rearranged form of bare β-Ga2O3(010), recoil ejection of O from the surface, O knocked outward at 0° to the surface normal, no atom higher, 2 O-Ga bonds to the substrate, 1.37 nm² supercell at 0 K | r2SCAN molecular dynamics (remark: not checked against measurements) | minimum recoil kinetic energy needed to escape the surface 8.06 eV | threshold recoil energy as a multiple of the removal energy without relaxation 1.27
amorphous indium zinc oxide with an atomic In:Zn ratio of 2:1, O atom (bonded to 3 In; 1.80 Å from the defect) at interstitial H (charge +1; as a hydroxyl; nearest metals Zn at 2.3 Å, In at 2.6 Å, In at 2.6 Å, Zn at 2.6 Å and In at 2.9 Å) | DFT-r2SCAN (remark: not checked against measurements; a learned potential made the glass; without the cell's charged background, about 0.2 eV higher per unit of positive charge; with the core hole its sign may differ) | ΔE<sub>B</sub>(O 1s, initial state) with respect to the pristine-film O average 0.35 eV | initial-state oxygen 1s core-electron binding energy minus that of the same atom without the defect 0.49 eV
aqueous conversion of [Cu(SO4)2]³⁻ (linear, singlet, ligand bound by 2 sulfuryl O) to [Cu(SO4)2(H2O)]³⁻ (trigonal planar, singlet, ligand bound by 2 sulfuryl O), balanced by liquid water; ligand, in any protonation state: sulfate | ωB97M-V/SMD//B3LYP-D4 with 12 explicit outer waters and a learned potential's vibrations (remark: not checked against measurements; unsure by about 10 kJ/mol) | change in standard Gibbs free energy at 25 °C 12.0 kJ/mol
bare Ru(0001), reaction Hf(OtBu)4 → Hf(OtBu)3* + OtBu* (Hf(OtBu)4 = tetrakis(tert-butoxo)hafnium) at a full inhibitor layer of butanal (bound by butanal → C4H7O* + ½ H2; 3.8 per nm²), 1.57 nm² cell | optB88-vdW//r2SCAN+rVV10 (remark: not checked against measurements; the inhibitors move aside, over an unknown barrier) | E<sub>TS</sub> relative to the separated reactants 1.94 eV | surface reaction barrier starting from the adsorbed state 3.33 eV | ΔE‡ shift of the TS level by the inhibitor (inhibited − uninhibited, best site on each) 3.87 eV | reaction energy to the adsorbed products, relative to the separated reactants 0.45 eV
gas-phase reaction cyclo[C(CH3)(SiCl3)CHCHCHCH] → cyclo[C(CH2)CHCHCHCH] + SiHCl3 | transition-state theory on PBE0-D3(BJ) with Lindemann falloff (remark: the same calculation in ωB97M-V missed its lab check on main-group rates) | log10 of the rate constant in s⁻¹ at 300 °C in 100 Pa of N<sub>2</sub> -16.8
Si(100)-2×1:H, with a single H on every dimer atom, reaction Si-H* + SiH3Cl → Si-SiH2Cl* + H2, cell footprint 1.18 nm², gas pressure set to 10 Pa | transition-state theory on optB88-vdW//r2SCAN+rVV10 (remark: r2SCAN+rVV10 missed its lab check on sticking probabilities; with estimated vibrations) | base-10 logarithm of the per-site net rate in s⁻¹ at 150 °C, assuming no competing reactions -19.6 | base-10 logarithm of the per-site net rate in s⁻¹ at 250 °C, assuming no competing reactions -15.5 | base-10 logarithm of the per-site net rate in s⁻¹ at 350 °C, assuming no competing reactions -12.7 | base-10 logarithm of the per-site net rate in s⁻¹ at 450 °C, assuming no competing reactions -10.7
isolated system of one neutral zinc atom and one neutral tantalum atom, lowest electronic state found, relative to the separated-atom limit | scalar-relativistic PBE0 (remark: not checked against measurements) | interatomic potential at 0.35 Å 7714.7 eV | interatomic potential at 0.4 Å 5194.6 eV | interatomic potential at 0.45 Å 3627.2 eV | interatomic potential at 0.5 Å 2601.9 eV | interatomic potential at 0.6 Å 1389.7 eV | interatomic potential at 0.7 Å 754.7 eV
Rh(EtCp)(cod) adsorbed on Rh(211), cod: 1,5-cyclooctadiene | rev-vdW-DF2 (remark: this method missed its lab check on binding energies; some starts fell apart, so it may be short-lived) | harmonic ΔG<sub>ads</sub> at 200 °C, 10 Pa -1.89 eV | harmonic ΔG<sub>ads</sub> at 300 °C, 10 Pa -1.58 eV | harmonic ΔG<sub>ads</sub> at 400 °C, 10 Pa -1.28 eV